{"formula": "HfNiGa", "sg": "P-62m", "xc": "DFT-r2SCAN", "electrons per atom (filled shells, Ga 4p)": 2.5, "band centre from the Fermi level (filled shells, Ga 4p) [eV]": -3.28}
{"formula": "Sr₂Pt₂Sb", "sg": "Immm, #71", "xc": "r²SCAN+rVV10", "electrons per atom (filled shells, Pt 5d)": 9.3, "band centre from the Fermi level (filled shells, Pt 5d) [eV]": -3.04, "electrons per atom (filled shells, Sb 5s)": 1.7, "band centre from the Fermi level (filled shells, Sb 5s) [eV]": -9.67, "electrons per atom (filled shells, Sb 5p)": 4.1, "band centre from the Fermi level (filled shells, Sb 5p) [eV]": -3.12}
{"formula": "SrAgScTe₃", "sg": "Pnma, #62", "xc": "r²SCAN+rVV10", "electrons per atom (filled shells, Ag 4d)": 9.9, "band centre from the valence band top (filled shells, Ag 4d) [eV]": -4.62, "electrons per atom (filled shells, Sc 3d)": 1.7, "band centre from the valence band top (filled shells, Sc 3d) [eV]": -2.49, "electrons per atom (filled shells, Te 5s)": 1.8, "band centre from the valence band top (filled shells, Te 5s) [eV]": -11.08}
{"formula": "Nb5Rh4Zn", "sg": "P4/mmm", "xc": "DFT-r2SCAN", "electrons per atom (filled shells, Nb 4d)": 4.2, "band centre from the Fermi level (filled shells, Nb 4d) [eV]": -2.34, "electrons per atom (filled shells, Rh 4d)": 8.2, "band centre from the Fermi level (filled shells, Rh 4d) [eV]": -2.99, "electrons per atom (filled shells, Zn 3d)": 9.9, "band centre from the Fermi level (filled shells, Zn 3d) [eV]": -7.16}
{"formula": "Ba₂GdNpO₆", "sg": "Fm3̄m, #225", "xc": "r²SCAN+U", "electrons per atom (filled shells, Ba 5p)": 5.9, "band centre from the valence band top (filled shells, Ba 5p) [eV]": -13.06, "electrons per atom (filled shells, Gd 5d)": 1.3, "band centre from the valence band top (filled shells, Gd 5d) [eV]": -3.89, "electrons per atom (filled shells, Gd 4f)": 7.1, "band centre from the valence band top (filled shells, Gd 4f) [eV]": -3.17}
{"formula": "ScIr2Si2", "sg": "P4/nmm", "xc": "DFT-r2SCAN", "electrons per atom (filled shells, Sc 3d)": 1.8, "band centre from the Fermi level (filled shells, Sc 3d) [eV]": -2.21, "electrons per atom (filled shells, Ir 5d)": 8.2, "band centre from the Fermi level (filled shells, Ir 5d) [eV]": -3.62, "electrons per atom (filled shells, Si 3p)": 2.8, "band centre from the Fermi level (filled shells, Si 3p) [eV]": -4.52}
{"formula": "Cu₃ZnCr₄O₁₂", "sg": "Im3̄, #204", "xc": "r²SCAN+U", "electrons per atom (filled shells, Cu 3d)": 9.1, "band centre from the Fermi level (filled shells, Cu 3d) [eV]": -4.15, "electrons per atom (filled shells, Zn 3d)": 10, "band centre from the Fermi level (filled shells, Zn 3d) [eV]": -6.37, "electrons per atom (filled shells, Cr 3d)": 4.0, "band centre from the Fermi level (filled shells, Cr 3d) [eV]": -2.82}
{"formula": "La₂RhAu₃Ge₄", "sg": "P4̄m2, #115", "xc": "DFT-r2SCAN", "electrons per atom (filled shells, Au 5d)": 9.5, "band centre from the Fermi level (filled shells, Au 5d) [eV]": -5.58, "electrons per atom (filled shells, Ge 4s)": 1.5, "band centre from the Fermi level (filled shells, Ge 4s) [eV]": -8.84, "electrons per atom (filled shells, Ge 4p)": 2.9, "band centre from the Fermi level (filled shells, Ge 4p) [eV]": -3.54}